When TiPtO₄ in I4₁md is calculated with SevenNet-l3i5 (machine-learned potential), the lowest optical phonon at the zone centre (negative if imaginary) is 95.92 cm⁻¹.
When Ta₅Mo in Cmmm is calculated with r2SCAN (remark: without LO-TO splitting), the highest zone-center phonon frequency is 203 cm-1.
We ran RPA@r2SCAN on NaTlS in P3m1 and found that its formation energy is -0.83 eV/atom.
We ran HSE06 on InSi₂HS in P3m1 and found that its computed band gap is 2.58 eV.
When BaAuSi₂P₃ in P2₁/m is calculated with HSE06, the computed band gap is 1.43 eV.
When SrLa₂InN in P4/mmm is calculated with r2SCAN, the volume is 27.7 Å³/atom.
We ran r2SCAN on In₂NAs in P4̄m2 (under biaxial strain of -2.4% in the (001) plane) and found that its density of states within about 0.2 eV of the Fermi level is 0.203 states/eV per atom, its mean Fermi velocity is 3.179 10⁵ m/s, its energy relative to the unstrained cell is 8.043 meV/atom and its mean in-plane stress, positive in tension is -2.418 GPa.
As measured, InSb (F-43m) has a band gap of 0.18 eV (zincblende, 298 K). When zinc-blende InSb in F4̄3m is calculated with PBE0, the computed smallest direct gap is 0.913 eV.